compound	space group	case	theory	remark	effective mass of electrons [mₑ]
CoTeBr	C2/m, #12	-	rVV10	doubtful	0.52
CdCl2	R-3m, #166	-	PBEsol+D3(BJ)	-	0.71
HfSeHBr	R3m	sheet, 2 layers	rVV10	doubtful	0.44
Sr2HfPbO6	P21/c, #14	-	HISS	-	0.50
Sr2MgS3	P-3m1, #164	-	DFT-LDA	-	0.39
Ge2SeO3	P21, #4	-	r²SCAN	-	0.41
In2PbF4	I4/mmm, #139	-	rVV10	-	0.33
Cs2TeCl4I2	I4/mmm, #139	-	r2SCAN+D3(BJ)-ATM	-	0.39